DFT results

Compound & Space group & System & Method & Average DOS within approximately ±0.2 eV of the Fermi level [states/eV per atom] \\
\hline
Ag7Cu & P4/mmm & - & mBEEF & 0.267 \\
Sr2ZrAu3Sb4 & P-4m2 & on the lattice of Sr2ZrPd3Sb4 & hybrid DFT (HSE06) & 0.394 \\